Computed values

At the HSE06 level, PdTi7Ge4 (space group P-3m1) shows a density of states within about 0.4 eV of the Fermi energy of 0.468 states/eV per atom.

According to LDA, Y4Pb3Si5 (space group C2) has a density of states within about 0.4 eV of the Fermi energy of 0.448 states/eV per atom.

According to rVV10, trigonal MoZrSeTe3 (space group P3m1, No. 156) (+0.75% shear strain between [11-20] and [0001]) has a density of states within about 0.4 eV of the Fermi energy of 0.375 states/eV per atom, an E(ε) − E(0) of 0.036 meV per atom and a τ of 0.053 GPa.

At the MS-B86bl level, hexagonal CeFe2Zn3 (space group P6/mmm, No. 191) (remark: doubtful) shows a density of states within about 0.4 eV of the Fermi energy of 1.442 states/eV per atom and a maximum spin magnetic moment on a single atom of 2.476 Bohr magnetons.

According to PBEsol, tetragonal TiNbCo4 (space group P4122, No. 91) has a density of states within about 0.4 eV of the Fermi energy of 1.440 states/eV per atom, a spin polarisation in the vicinity of the Fermi level of -6.40 %, a maximum spin magnetic moment on a single atom of 0.247 Bohr magnetons and a total energy with respect to the F-43m-ordered phase of 1.044 meV per atom.

According to TM, rhombohedral WCo4NiSi9 (space group R3m, No. 160) has a density of states within about 0.4 eV of the Fermi energy of 0.325 states/eV per atom.

According to PBEsol, orthorhombic TiAl3Cu12 (space group Fmm2, No. 42) (+1% uniaxial strain along [100]) has a density of states within about 0.4 eV of the Fermi energy of 0.321 states/eV per atom, an E(ε) − E(0) of 0.794 meV per atom and a uniaxial stress (+ tensile, − compressive) of 2.261 GPa.

According to r²SCAN, cubic FeCoAl4O8 (space group F-43m, No. 216) (on the lattice of CdCoAl4O8) has a density of states within about 0.4 eV of the Fermi energy of 0.240 states/eV per atom, a spin polarisation in the vicinity of the Fermi level of -100 % and a maximum spin magnetic moment on a single atom of 3.429 Bohr magnetons.

At the PBEsol level, VSiC2 (space group P3m1) shows a density of states within about 0.4 eV of the Fermi energy of 0.376 states/eV per atom.

According to LAK, CoNiAl12 (space group P-1) (+1.2% uniaxial strain along [001]) has a density of states within about 0.4 eV of the Fermi energy of 0.374 states/eV per atom.

According to WC, AgCrTeF2 (space group P4/mmm) (spins up-up-down) has a density of states within about 0.4 eV of the Fermi energy of 0.302 states/eV per atom, a spin polarisation in the vicinity of the Fermi level of 14.70 % and a maximum spin magnetic moment on a single atom of 2.877 Bohr magnetons.

At the r²SCAN level, Fe3In2B2 (space group Cmmm) (spins ferromagnetic) shows a density of states within about 0.4 eV of the Fermi energy of 0.488 states/eV per atom, a spin polarisation in the vicinity of the Fermi level of -34.92 % and a maximum spin magnetic moment on a single atom of 2.681 Bohr magnetons.

At the PBEsol level, HfZr6In (space group Cmmm) (P4/mmm order) (remark: doubtful: it relaxed to a cell whose proportions differ from the given one's by over 8%) shows a density of states within about 0.4 eV of the Fermi energy of 1.197 states/eV per atom.

At the PBEsol level, monoclinic Mn6Fe3Co2Ni (space group Cm, No. 8) shows a density of states within about 0.4 eV of the Fermi energy of 1.321 states/eV per atom.

At the rev-vdW-DF2 level, monoclinic TaMo3Se6Te2 (space group Cm, No. 8) shows a density of states within about 0.4 eV of the Fermi energy of 0.341 states/eV per atom.

At the PBEsol level, monoclinic Li2MnZrSe4 (space group P2/m, No. 10) (spins alternating (001) planes) shows a density of states within about 0.4 eV of the Fermi energy of 0.268 states/eV per atom, a maximum spin magnetic moment on a single atom of 4.040 Bohr magnetons and an E − EFM (FM-initialized reference) of 3.40 meV per Mn atom.